Compound	System	Functional	Remark	Core-level C 1s binding-energy shift (relative to C bonded to 3 H and Ga in gaseous GaMe2Cl) [eV]	Initial-state part of the C 1s shift (relative to C bonded to 3 H and Ga in gaseous GaMe2Cl) [eV]	Final-state (screening) part of the C 1s shift (relative to C bonded to 3 H and Ga in gaseous GaMe2Cl) [eV]
SiO2(101) (α-cristobalite, single SiOH: 4.9 nm⁻²)	C atom (bonded to 3 H and Ga; one of 2 alike) of intact adsorbed GaMe2Cl, adsorption density 0.61 nm⁻²	r2SCAN ΔSCF on r2SCAN+rVV10 geometries	not checked against measurements	-0.90	-0.31	-0.59